DFT results

MnIr4 (I4/m, No. 87) was studied in HISS (remark: not the ground state), where its calculated bandgap equals 0.0 eV.
Within DFT (r2SCAN), a (11-20)-oriented surface of La2ZnPtO6 (R-3, No. 148) (5.7 Å film) is found to have a surface energy of 1.3 J/m2.
Within hybrid DFT (HSE06), the (110) surface of In5S7 (C2/m) (7.2 Å film) (remark: doubtful: it includes the strain energy of another functional's geometry) is found to have a surface energy of 0.3 J/m2.
Within HSE12, a (10-10)-oriented surface of B8 aluminum phosphide (9.3 Å film) is found to have a N(E) within ~0.2 eV of EF of 0.074 states/eV per atom.
Within PET-OMAD-S (machine-learned potential), a neutral native In interstitial (In(i)) in indium(I) sulfide (R-3m, No. 166) (24-atom cell, In-rich) is found to have a defect formation enthalpy ΔHf of 0.8 eV.
Within r2SCAN+rVV10, a neutral Mg-on-Y antisite defect (Mg(Y)) (12-fold site) in MgYSn2 (I-42m, No. 121) (32-atom cell, from the pure elements) is found to have a defect formation enthalpy ΔHf of 2.5 eV.
Within hybrid DFT (HSE06), a neutral Pt interstitial in Ba2CaPt7B2 (C2/m) (36-atom cell) is found to have a N(E) within ~0.4 eV of EF of 0.205 states/eV per atom.
Within DFT (r2SCAN), a neutral Zn-on-Be antisite defect (Zn(Be)) in BaBe2ZnB2O6F2 (P-3, No. 147) (42-atom cell) is found to have an average outward relaxation of the first-neighbor shell around the defect of 0.253 Å and a maximum change in position of a host atom of 0.343 Å.